Calculations on the reactant complex of the gas-phase insertion Mo((CH3)3CN)2Cl2 + SiF2 → Mo((CH3)3CN)2(SiClF2)Cl (singlet spin state) with r²SCAN-D4//ωB97X-D3(BJ) (remark: not checked against measurements) yield an enthalpy at 298 K relative to the separated reactants of -30.2 kJ/mol. Calculations on the etch step *Zn + *OH + HF(g) → *Zn-F + H2O(g) (HF turning OH into H2O, with its F going to Zn) on a-InGaZnO$_{4}$ surface, OH coverage 6.9 nm⁻² (surface area of 1.16 nm² per cell) with rev-vdW-DF2//r²SCAN+rVV10 (remark: not checked against measurements; one patch of a glass that a learned potential made; the saddle covers only part of the step; the surface is metastable, as it has a lower form) yield an activation barrier (from the adsorbed state) of 0.04 eV, a transition-state energy (relative to the separated reactants) of -0.89 eV and a reverse barrier (from the adsorbed products) of 0.21 eV. With RPBE on r²SCAN geometries, we obtain for W migration by the vacancy mechanism in TiAl3 (I4/mmm) (starting from W on Al's site and a vacancy of Al, whose lowest pair has W moved to Ti's site) (remark: the same calculation in r2SCAN missed its lab check; a lower, disordered structure isn't counted; an upper bound) an activation energy of diffusion at a fixed vacancy concentration of 0.83 eV. With r2SCAN, we obtain for InN (P63mc) (wurtzite structure, in tension along [0001], other stresses relaxed) a transverse strain (along [2-1-10], at 15% tensile strain) of -2.4 %, a transverse strain (along [2-1-10], at 16.3% tensile strain) of -2.3 %, a transverse strain (along [2-1-10], at 16.9% tensile strain) of -2.3 %, a transverse strain (along [2-1-10], at 17.5% tensile strain) of -2.3 %, a transverse strain (along [2-1-10], at 18.1% tensile strain) of -2.2 % and a transverse strain (along [2-1-10], at 18.8% tensile strain) of -2.1 %. With PBEsol on HSE06 geometries, we obtain for the $\mathrm{O_{C}}$-$\mathrm{Sc_{Si}}$ associate in 4H-SiC (4H polytype, charge 0, spin 1/2, on the hexagonal site of C and the quasi-cubic site of Si, about C1 symmetry, nucleus: Si with 3 C at 1.86 to 1.87 Å, with the most spin) (remark: the isotropic part lacks core polarization) an isotropic ²⁹Si hyperfine coupling a of -286 MHz and an axial ²⁹Si hyperfine coupling b (A∥ = a + 2b) of -52.9 MHz. Calculations on Si(CH$_{3}$)$_{3}$–OSiH$_{3}$ + H$_{3}$PO$_{4}$·H$_{3}$O⁺ (aqueous Si–O cleavage, low-k OSG cluster model) (3 additional explicit water molecules, 1 M preassociated etchant, direct pathway without adduct formation) with ωB97M-V/SMD//B3LYP-D4 (remark: this method missed its lab check) yield a gas-phase electronic part of the Gibbs energy barrier at 25 °C of 19.5 kJ/mol, a continuum solvation part of the Gibbs energy barrier at 25 °C of 4.1 kJ/mol, a zero-point part of the Gibbs energy barrier at 25 °C of 11.8 kJ/mol and a thermal enthalpy part of the Gibbs energy barrier at 25 °C of -0.5 kJ/mol. Calculations on the reactant complex of the gas-phase ligand exchange VCl4 + AlH(CH3)2 → VHCl3 + Al(CH3)2Cl (doublet) with ωB97M-V//ωB97X-D3(BJ) (remark: not checked against measurements) yield an enthalpy at 298 K relative to the separated reactants of -22.1 kJ/mol. Calculations on a lone Ga ad-atom on Ti(0001) with PBEsol (remark: the same calculation in r2SCAN+rVV10 missed its lab check on metal adatoms; the program warned about an electronic state) yield an adsorption energy from the free atom (negative if bound) of -3.661 eV. With transition-state theory on PBEsol with r²SCAN+rVV10's prefactor, we obtain for an isolated Cu adatom on Al(111) with 25% Ge in the top layer (remark: not checked against measurements; the adatom is metastable, as it's lower once it enters or rearranges the surface; the added element's arrangement is assumed) a rate per path of exchange with a surface atom (25 °C) of 6.8e+10 s⁻¹. With r²SCAN ΔSCF on r²SCAN+rVV10 geometries, we obtain for a C atom (bonded to H and 2 C, and to La of the surface) of intact adsorbed acetylacetone (enol) on hydroxyl-terminated hexagonal La$_{2}$O$_{3}$(0001) with a surface OH density of 10.0 nm⁻² (surface coverage 0.83 nm⁻²) (remark: not checked against measurements; one of several forms of this termination; the surface is metastable, as it has a lower form; at best metastable, as a reacted form is lower; a bond of the surface opens; a little less sure, as it converged slowly) a core-level C 1s binding-energy shift (relative to C bonded to H and 2 C in gaseous Hacac) of -2.80 eV and a final-state (screening) part of the C 1s shift (relative to C bonded to H and 2 C in gaseous Hacac) of -1.45 eV. Calculations on an O atom (neighbours Ga at 1.85 Å (which has 4 O), Ga at 1.86 Å (5 O), Zn at 2.01 Å (5 O)) in amorphous Ga-Zn-O with Ga:Zn = 5:1 (1 eV broadening applied, energies calibrated with the experimental ZnO peak, for defect-free quenched realization 1 after reorganising to a lower-energy structure) with LAK with a full core hole on r²SCAN geometries (remark: such values missed their lab check; a learned potential made the glass) yield an onset of the O K-edge absorption (where the cross-section reaches 0.25 Mb) of 532.62 eV, a centroid of the O K-edge absorption (over 528 to 548 eV) of 538.68 eV, a peak energy of the O K-edge absorption (1st of 3 peaks) of 534.4 eV, a peak energy of the O K-edge absorption (2nd of 3 peaks) of 538.9 eV and a peak energy of the O K-edge absorption (3rd of 3 peaks) of 543.3 eV. With HSE06, we obtain for La on Hf's site next to Ta on Hf's site in HfZrO4 (Pc) (polar orthorhombic phase, Hf and Zr in alternate (001) planes, charge -1, spin 1/2, about C1 symmetry, nucleus: Ta with 7 O at 1.97 to 2.32 Å, part of the defect and with the most spin) (remark: transition-metal guests' couplings missed their lab check; much of the isotropic part may be the PAW potential's error; the PAW potential made test molecules' isotropic parts too large; the orbital term is left out, and may be large; the isotropic part lacks core polarization; in a test radical the isotropic part was over 25% off the all-electron value) a principal ¹⁸¹Ta hyperfine value (smallest in size) of -332 MHz, a principal ¹⁸¹Ta hyperfine value (middle in size) of -393 MHz and a principal ¹⁸¹Ta hyperfine value (largest in size) of -584 MHz. With LC-ωPBE-D3(BJ)/SMD//B3LYP-D4, we obtain for H$_{2}$SO$_{4}$-induced splitting of Ga(OH)$_{2}$(H$_{2}$O)-OGa(OH)$_{2}$(H$_{2}$O) (Ga$_{2}$O$_{3}$ model cluster) at its Ga–O bond under aqueous conditions (explicit solvation by 3 extra waters, 1 molar etchant in preassociated form, bond from metal to entering group formed first) (remark: this method missed its lab check; the change with temperature is unreliable; the metal has fewer neighbors than in many solids, so may react far more easily than its film; the metal may hold too few waters; ωB97M-V's barriers on metals are below measured ones; forms with a further bridge, which can be much lower, were left out) a log10 of the Eyring rate per bond in s⁻¹ (80 °C, 1 mol/L of preassociated etchant) of 5.0 and a log10 of the Eyring rate per bond in s⁻¹ (160 °C, 1 mol/L of preassociated etchant) of 6.4. Calculations on a Cl atom (bonded to Ti of the surface) of the adsorbed product of the step TiCl4 → TiCl3* + Cl* on clean (110) face of TiO$_{2}$ in the rutile structure (surface coverage 0.87 nm⁻²) with HSE06 ΔSCF on r²SCAN+rVV10 geometries (remark: its lab check passed, but had no case like this; the product may have lower forms) yield a core-level Cl 2p3/2 binding energy (from the vacuum level of the adsorbate-free surface, calibrated to one measured line) of 204.02 eV. With LAK on r²SCAN geometries, we obtain for an O atom (bonded to 2 In and 2 Zn; 2.84 Å from the defect) at interstitial H (charge -1; as H on metal; nearest metals In at 1.9 Å, In at 2.0 Å, In at 2.2 Å, In at 3.0 Å and Zn at 3.3 Å) in amorphous In-Zn-O with In:Zn = 2:1 (remark: such values missed their lab check; a learned potential made the glass; usually not the lowest form at this charge; includes a lasting rearrangement of the glass) a quadrupole coupling C_Q of ¹⁷O of 1.84 MHz. With PBEsol, we obtain for the band of the Si-O stretch of OH bonded to Si (mixed with the motion of the slab's own bonds; the higher in wavenumber of 2 such; one mode per cell) at the reacting site before the step O-HfCl3* + O → O-HfOCl2* + Cl (earlier: HfCl4 binds at O-H and loses Cl as HCl) on hydroxylated α-cristobalite SiO$_{2}$(101) (single silanols, 4.9 OH/nm²) (in-plane cell area of 1.6 nm²) (remark: not checked against measurements) an infrared intensity (per cell, field normal to the surface) of 8.8 km/mol. Calculations on the $\mathrm{S_{i}}$ defect in CoSi (P2$_{1}$3, no. 198) (1 bar S$_{2}$ atmosphere, in the absence of compound formation) with RPBE on rescaled r²SCAN geometries (remark: not checked against measurements; the small cell strains the interstitial, raising its energy) yield a log10 of the solubility in S atoms per host atom (100 °C) of -85.4, a log10 of the solubility in S atoms per host atom (400 °C) of -49.6 and a log10 of the solubility in S atoms per host atom (800 °C) of -32.9. With G0W0@ωB97X-D3(BJ)//ωB97X-D3(BJ), we obtain for gaseous MoO2(acac) (name: (acetylacetonato)dioxomolybdenum) (remark: not checked against measurements) a binding energy of occupied level 7 (counted from the highest, with levels of like energy grouped) of 12.1 eV, a binding energy of occupied level 8 (counted from the highest, with levels of like energy grouped) of 12.4 eV, a binding energy of occupied level 9 (counted from the highest, with levels of like energy grouped) of 12.7 eV, a binding energy of occupied level 10 (counted from the highest, with levels of like energy grouped) of 13.0 eV, a binding energy of occupied level 11 (counted from the highest, with levels of like energy grouped) of 13.5 eV and a binding energy of occupied level 12 (counted from the highest, with levels of like energy grouped) of 13.8 eV. With ωB97M-V/SMD//B3LYP-D4, we obtain for Si-N bond cleavage in SiF$_{3}$-N(SiH$_{3}$)$_{2}$ (silicon nitride cluster model) by CH3COOH in water (extra explicit waters: 3, etchant: 1 M, mechanism: associative) (remark: this method missed its lab check) an electronic energy of the fourth transition state relative to the separated reactants (Si-O forms and 3 H transfers) of -35.0 kJ/mol, an electronic energy of the fourth intermediate relative to the separated reactants (adduct) of -75.5 kJ/mol, an electronic energy of the fifth transition state relative to the separated reactants (Si-N breaks and H transfer) of -39.4 kJ/mol and an electronic energy of the product complex relative to the separated reactants of -69.9 kJ/mol. With PBEsol at r²SCAN's lattice, we obtain for Sc on Hf's site next to Si on Hf's site in monoclinic HfO2 (P21/c) (charge -2, C1 symmetry) a mean distance from Si to 3 O neighbours (for the defect's Si) of 1.690 Å. With r²SCAN+rVV10, we obtain for a free-standing GeO$_{2}$(100) thin film (rutile, P42/mnm, 6 cation layers) ((2×2) surface cell of 51 Å², 3 HF adsorbed per side) (remark: not checked against measurements; sensitive to the arrangement of H) a mean bond length of F bound to 1 cation (at the face with the higher vacuum level) of 1.78 Å, a mean Bader charge of F bound to 1 cation (at the face with the higher vacuum level) of -0.74 e, a mean bond length of O bound to 2 cations (at the face with the higher vacuum level) of 1.79 Å, a mean Bader charge of O bound to 2 cations (at the face with the higher vacuum level) of -1.16 e, a mean bond length of O bound to 3 cations (at the face with the higher vacuum level) of 1.89 Å and a mean Bader charge of O bound to 3 cations (at the face with the higher vacuum level) of -1.29 e. With r²SCAN+rVV10, we obtain for the band of the Hf-O stretch of O bonded to C and Hf (mixed with the motion of the slab's own bonds; skeletal bend at Al bonded to six O; 2 modes per cell) at the reacting site after the step O-H* + Hf(OMe)4 → O-Hf(OMe)3* + MeOH on hydroxylated α-Al$_{2}$O$_{3}$(0001) surface with 15.3 bridging OH groups per nm² (in-plane cell area of 1.4 nm²) (remark: such values missed their lab check in r2SCAN+rVV10; the product may have lower forms; less sure, as it couples to atoms that were held) a harmonic wavenumber of the band's lowest mode of 421 cm-1 and a harmonic wavenumber of the band's highest mode of 451 cm-1. With r2SCAN, we obtain for wurtzite Zn$_{0.67}$Mg$_{0.33}$O with germanium substituted on 4.17% of cation sites and a compensating cation-vacancy concentration of 4.17% of cation sites (σ = 0, single SQS configuration, Zn$_{28}$Mg$_{16}$Ge$_{2}$O$_{48}$) (remark: not checked against measurements) a longitudinal sound speed along c at open circuit of 6.33 km/s. With r²SCAN+rVV10, we obtain for a freestanding Hf$_{0.5}$Zr$_{0.5}$O$_{2}$ membrane with (100) faces and 6 cation layers, derived from the polar oIII polymorph (Pca2_1) (polar c axis, alternate Hf and Zr layers, 1 × 2 in-plane cell, bare surfaces, 1 Zn-for-Hf substitution and 1 O vacancy per 51 Å² cell, dopants in the outermost cation plane at the face that had the lower vacuum level before doping) (remark: this method missed its lab check; the doped film is only metastable with the dopants in the middle; includes a rearrangement of a face with the dopants in the middle) a segregation energy from the film's middle (negative if favorable) of -1.676 eV per Zn.